First-principles data

Compound; Space group; System; Functional; Remark; Result
tetragonal (P4mm) PbZr₀.₅Ti₀.₅O₃(001) sandwiched between short-circuited Ir(001) electrodes; -; 16 cation planes thick, ending in (Zr,Ti)O2 below and PbO above, ordered alloy, fcc Ir strained to fit the film, abrupt single-domain model, polarized away from the top interface; PBEsol with a finer k-mesh on r²SCAN+rVV10 geometries; "the same calculation in HSE06 missed its lab check; a band edge is near the Fermi level in r2SCAN+rVV10, so carriers may spill into the film"; "electron barrier (interface that the polarization points away from) 1.25 eV; electron barrier (interface that the polarization points toward) 0.09 eV; hole barrier (interface that the polarization points away from) 1.16 eV; hole barrier (interface that the polarization points toward) 2.31 eV"
Si₂H₆ on Co/Si-terminated CoSi(100) with preadsorbed acac (2.6 nm⁻²); -; 1.56 nm² cell, acac: acetylacetonate; RPBE//rev-vdW-DF2; "the same calculation in rev-vdW-DF2 missed its lab check on clean surfaces; the surface itself rearranges; the layer rearranges into a higher form than its reference, and a lower one may exist; it may split as it lands"; adsorption energy (negative if bound) 0.22 eV
SiO₂/Si(001); -; "O atom (bonded to 2 Si at 1.62 to 1.63 Å with an angle of 129°; 4.1 Å from the defect's centre; 2.1 Å into the amorphous SiO2 from the interface) at an O dangling bond (backed by one Si) with added CH3 (charge 0; 4.8 Å into the amorphous SiO2 from the interface) in a stack"; DFT-HSE06; one small model of the interface; intrinsic-atomic-orbital (IAO) charge of O (ground state) -0.90 e
MoO₂F₂* → MoO₂F* + F* on Mo(110) precovered with 3.6 C₂H₅/nm²; -; 1.12 nm² cell; r²SCAN+rVV10//rev-vdW-DF2; the same calculation in rev-vdW-DF2 missed its lab check on clean surfaces' barriers; "activation barrier from the adsorbed reactant 0.50 eV; energy of the transition state relative to the gas-phase reactant -3.95 eV; energy of the transition state less that on the clean surface, both relative to the gas 0.16 eV"
a-InGaZnO (In:Ga:Zn = 2:3:1); -; "O atom (bonded to 2 In, 1 Ga and 1 Zn; 2.56 Å from the defect) at an O vacancy with one H 5.5 Å away (charge +1; as H on metal; the missing O was bonded to 1 In and 2 Ga; the metals nearest to the vacant site are Ga at 1.8 Å, Ga at 2.1 Å, In at 2.3 Å, Ga at 2.8 Å and Ga at 3.3 Å)"; LAK on r²SCAN geometries; "such values missed their lab check; a learned potential made the glass"; quadrupole coupling C_Q of ¹⁷O 1.74 MHz
the reaction SiH3N(CH3)2* → N(CH3)2* + SiH3* on Si-terminated Mo3Si(110) precovered with 8.9 Cl per nm²; -; 1.35 nm² cell; optB88-vdW//rev-vdW-DF2; "the same calculation in rev-vdW-DF2 missed its lab check on clean surfaces' barriers; the surface itself rearranges; the layer rearranges into a higher form than its reference, and a lower one may exist; it binds differently on the clean surface"; energy of the transition state less that on the clean surface, both relative to the gas 3.15 eV
cubic CaF₂; -; migration of the Zn interstitial, path: the lowest for long-range travel, charge 0; DFT-HSE06; "an unconfirmed saddle; not checked against measurements"; "lowest principal value of the saddle's elastic dipole less the ground state's orientation average (positive if it expands the crystal) -3.1 eV; middle principal value of the saddle's elastic dipole less the ground state's orientation average (positive if it expands the crystal) 2.9 eV; highest principal value of the saddle's elastic dipole less the ground state's orientation average (positive if it expands the crystal) 5.6 eV"
hexagonal La₂O₃; No. 164; Si_{La}-Va_{O} complex, charge +2, at a 6-fold site of O, C1 but nearly Cs symmetry; RPBE at r²SCAN's lattice; -; mean distance from Si to 4 O neighbours (for the defect's Si) 1.674 Å
acidic hydrolytic cleavage of the Ge-O bond joining GeF₃ and OSi(OH)₃ by H₃O⁺ in aqueous solution, as a cluster model of germanium silicate; -; 3 further explicit waters, etchant at 1 mol/L, associative path; r²SCAN-D4/SMD//B3LYP-D4; this method missed its lab check; "Gibbs energy barrier at 25 °C (largest rise from the reactants or any minimum reached first) 30.6 kJ/mol; log10 of the Eyring rate per bond in s⁻¹ (25 °C, 1 mol/L of etchant) 7.4"
a-InGaZnO (In:Ga:Zn = 1:1:4); -; "Zn atom (bonded to 4 O; 3.96 Å from the defect) at an O vacancy (charge 0; the missing O was bonded to 1 In and 2 Zn; nearest metals Zn at 1.6 Å, Zn at 1.7 Å, In at 1.8 Å, Zn at 2.8 Å and In at 3.0 Å)"; DFT-r2SCAN; "not checked against measurements; a learned potential made the glass; with the core hole its sign may differ"; "initial-state Zn 1s binding-energy shift (relative to its element's mean in the defect-free film) -0.08 eV; initial-state Zn 1s binding-energy shift (relative to the same atom without the defect) -0.15 eV"
α-cristobalite SiO₂(101) surface with 4.9 single silanol groups per nm²; -; "band of the wag of CH2 bonded to C and O (the lower in wavenumber of 2 such; one mode per cell) at the reacting site after the step O-HfCl3* + glycol → O-HfCl2(OCH2CH2OH)* + HCl (earlier: HfCl4 binds at O-H and loses Cl as HCl), 1.6 nm² cell"; r²SCAN+rVV10; "such values missed their lab check in r2SCAN+rVV10; the product may have lower forms"; harmonic wavenumber 1376 cm-1
Rh; Fm-3m; cleavage through a sheet of interstitial He in the (111) plane, 4.0 He per nm² or 1 per 4 primitive cells of the plane, neutral cell, cut between atomic planes 2.19 Å apart; RPBE on rescaled r²SCAN geometries; "not checked against measurements; may be of another magnetic state"; "change in the rigid work of separation per He atom (from the pure crystal's) -3.28 eV; peak traction (in rigid separation, estimated at r2SCAN's peak opening) 13.2 GPa; relative change in the peak traction (from the pure crystal's, estimated at r2SCAN's peak opening) -55.8 %"
Rh in place of one Ta atom 0.6 Å below the N-terminated ε-TaN(10-11) surface; -; -; BEEF-vdW on rescaled rev-vdW-DF2 geometries; the same calculation in rev-vdW-DF2 missed its lab check on pure metals; substitution energy (Rh taken from solid Rh, Ta returned to solid Ta) 1.38 eV
amorphous Ga₂O₃ (a-Ga₂O₃); -; Ga atom (bonded to 4 O at 1.80 to 1.86 Å), defect-free, quenched sample 5; r²SCAN with semicore states; "such values missed their lab check; a learned potential made the glass"; quadrupole coupling C_Q of ⁷¹Ga 13.7 MHz
reaction 5 MoH2Cp2(g) + 3 SiCl4(g) + 28/3 H2(g) → Mo5Si3(s) + 50/3 CH3CCH(g) + 12 HCl(g); -; -; ωB97M(2) with measured sublimation enthalpies and rev-vdW-DF2's formation energy of the solid; the same calculation in ωB97M-V missed its lab check; reaction enthalpy at 298 K 25.43 eV
the reaction SiH3N(C(CH3)(NCH(CH3)2))(CH(CH3)2)* → iPr-amd* + SiH3* on Si-terminated CoSi2(111); -; iPr-amd: N,N'-diisopropylacetamidinate; harmonic transition-state theory on r²SCAN+rVV10//rev-vdW-DF2; "the same calculation in rev-vdW-DF2 missed its lab check on barriers; a lower, chelated state may have been missed"; "log10 of the forward rate constant in s⁻¹ (200 °C) 4.4; log10 of the forward rate constant in s⁻¹ (300 °C) 5.9; log10 of the forward rate constant in s⁻¹ (400 °C) 6.9"
SiHF_ads on platinum (111); -; -; rev-vdW-DF2; -; "shortest bond from adsorbate Si to surface Pt 2.31 Å; F-Si bond length within the adsorbate 1.61 Å; Si-H bond length within the adsorbate 1.49 Å"
ordered Hf₀.₅Zr₀.₅O₂; No. 2; point defect Pd_{Hf}, an ordered alloy; DD-RSH-CAM; -; "distance from the Pd atom to its nearest neighbour, O (charge -3) 2.09 Å; displacement of the Pd atom from the lattice site (charge -3) 0.71 Å; distance from the Pd atom to its nearest neighbour, O (charge -4) 1.95 Å; displacement of the Pd atom from the lattice site (charge -4) 1.27 Å"
freestanding (010)-oriented HfO₂ thin film 6 cation layers thick, cut from the ferroelectric orthorhombic Pca2_1 phase; -; polar axis c, with 1 NH3 taken up on each face per 26 Å² cell; HSE06 on r²SCAN+rVV10 geometries; "not checked against measurements; the bare film is only metastable; sensitive to the arrangement of H"; change in ionisation energy from the bare film (from the bulk band edge, mean of both faces) -2.16 eV
N on O's site with added H near the interface of amorphous Al2O3 on amorphous InGaZn4O7; -; 2.2 Å into the amorphous InGaZn4O7 from interface 1; HISS; "one site in one model; shallow levels aren't counted; the passivant doesn't stay bonded at the defect; includes a wider rearrangement of the stack; a more oxidized form may be more stable; its depth differs with its charge"; "stable charge with the Fermi level at the VBM of amorphous InGaZn4O7 6 e; stable charge with the Fermi level at the CBM of amorphous InGaZn4O7 0.00 e"
a-InGaZnO (In:Ga:Zn = 1:1:2); -; "O atom (of a hydroxyl; neighbours Ga at 2.07 Å (which has 5 O), In at 2.12 Å (4 O); H at 0.979 Å; 0.98 Å from the defect) at interstitial H (charge +1; as a hydroxyl; nearest metals Ga at 2.5 Å, In at 2.6 Å, In at 2.7 Å, Ga at 2.9 Å and Zn at 3.0 Å)"; DFT-r2SCAN; "such values missed their lab check; a learned potential made the glass; the sign means little, as η is near 1"; "quadrupole coupling C_Q of ¹⁷O -5.80 MHz; field-gradient asymmetry η 0.92"
RuH(PF₃)₃ on Al/Ru-terminated RuAl(110); -; -; optB88-vdW//rev-vdW-DF2; "the same calculation in rev-vdW-DF2 missed its lab check; some starts fell apart, so it may be short-lived"; formation energy (against Ru(s), HF(g), PH3(g) and H2(g)) -8.32 eV
Hf–O bond cleavage in HfF₃-OHf(OH)₃ (a cluster model of HfO₂) by H₂O₂ in aqueous solution with the reagent's O–O bond left intact; -; 3 further explicit waters, etchant at 1 mol/L, an alternative to the lowest path found, a path on which the metal first binds the new group; LC-ωPBE-D3(BJ)/SMD//B3LYP-D4; "this method missed its lab check; the metal has fewer neighbors than in many solids, so may react far more easily than its film; the metal may hold too few waters; ωB97M-V's barriers on metals are below measured ones; forms with a further bridge, which can be much lower, were left out"; Gibbs energy barrier at 25 °C (largest rise from the reactants or any minimum reached first) 63.1 kJ/mol
Al₃Ni₂; No. 164; point defect In_{Al}, the lowest of the inequivalent sites, rich limits set by the pure elements or spontaneous vacancies, ignoring other compounds; PBEsol on r²SCAN geometries; not checked against measurements; "solution energy (Ni-rich, In from bulk In) -0.11 eV; solution energy (Al-rich, In from bulk In) 0.92 eV"